Computed values

| crystal | symmetry | functional | calculated electronic band gap [eV] |
|---|---|---|---|
| ZnCr2O4 | I41/amd | PBEsol | 1.2 |